1. CaBaLi2H6 (space group P4/mmm): r2SCAN density 2.95 g/cm³, E_coh 2.70 eV atom⁻¹
2. Bi2LiTe4 (space group R-3m): r2SCAN density 6.91 g/cm³, formation energy ΔE_cp relative to the most competing phases 78 meV per atom, E_coh 2.55 eV atom⁻¹, Fermi-level density of states 0.66 per eV per atom
3. Au4Y3Ca2 (space group I4/mmm): r2SCAN+rVV10 density 8.43 g/cm³, formation energy ΔE_cp relative to the most competing phases 42 meV per atom, E_coh 4.42 eV atom⁻¹, Fermi-level density of states 0.64 per eV per atom
4. Hf2SnN MAX phase (space group P63/mmc): r2SCAN density 12.24 g/cm³, formation energy ΔE_cp relative to the most competing phases 66 meV per atom, E_coh 6.32 eV atom⁻¹, Fermi-level density of states 0.39 per eV per atom
5. BaPd (space group Pm-3m): PBE density 6.84 g/cm³, formation energy ΔE_cp relative to the most competing phases 72 meV per atom, E_coh 3.29 eV atom⁻¹, Fermi-level density of states 0.06 per eV per atom
6. barium carbonate (BaCO3) (space group R-3c): r2SCAN density 3.84 g/cm³, formation energy ΔE_cp relative to the most competing phases 75 meV per atom, E_coh 6.01 eV atom⁻¹; vs observed: BaCO3 (Pnma): density 4.3 g/cm³ (synthetic)
7. Mg2PtSi (space group P63/mmc): r2SCAN density 6.69 g/cm³, formation energy ΔE_cp relative to the most competing phases -12 meV per atom, E_coh 4.11 eV atom⁻¹, Fermi-level density of states 0.20 per eV per atom
8. ZnB2O4 (space group I-4): r2SCAN density 4.32 g/cm³, E_coh 5.92 eV atom⁻¹; vs observed: ZnB2O4 (phase not stated): density 4.2 g/cm³ (single crystal)
9. SnInRh (space group F-43m): r2SCAN density 8.86 g/cm³, E_coh 4.11 eV atom⁻¹, Fermi-level density of states 0.47 per eV per atom
10. BiSrO2I (space group Cmcm): r2SCAN density 6.48 g/cm³, formation energy ΔE_cp relative to the most competing phases -95 meV per atom, E_coh 4.22 eV atom⁻¹
11. Cu2Tl2SiS4 (space group C2/c): r2SCAN+rVV10 density 5.45 g/cm³, formation energy ΔE_cp relative to the most competing phases 68 meV per atom, E_coh 3.83 eV atom⁻¹
12. Cd3Ti2 (space group P-3m1): r2SCAN+rVV10 density 7.46 g/cm³, E_coh 2.74 eV atom⁻¹, Fermi-level density of states 0.51 per eV per atom